Calculated properties

| compound | symmetry | theory | result |
|---|---|---|---|
| FeO | I4̄m2 | r²SCAN+U | theoretical min. direct gap 0.96 eV |
| Cs2KTlCl6 | Fm-3m | HSE06 hybrid DFT | theoretical bandgap 3.8 eV |
| Li3RuZn2 | P4/mmm | r2SCAN meta-GGA | maximum on-site magnetic moment 0.41 μB; J_s 0.00 T; magnitude of the spin polarisation P at the Fermi energy 0.0 %; energy of the lowest non-ferromagnetic order relative to the ferromagnetic state -1 meV per magnetic atom |
| Li₄CuZnO₄ | Pmm2 | r2SCAN meta-GGA | theoretical bandgap 1.1 eV |
| YAlWO₆ | P312 | r2SCAN meta-GGA | Fröhlich polaron coupling constant α_e of conduction-band electrons 3.15; binding energy of the large electron polaron 240.1 meV; hole Fröhlich coupling constant α 4.49; Fröhlich polaron binding energy for holes 356.4 meV; ε_∞ (polaron model input) 4.17; static dielectric constant used in the polaron calculation 22.6 |
| Mn₂Pt₅O₁₂ | P1̄ | r²SCAN+U+rVV10 | calculated density 9.06 g/cc; signed distance to the hull of all other phases (positive above) 105 meV/atom |
| LiI | P6₃mc | r²SCAN+rVV10 | net spin moment 0.0 μ_B/atom |
| K2MnCl4 | I212121 | r²SCAN+U | calculated density 1.80 g/cc; signed distance to the hull of all other phases (positive above) 126 meV/atom |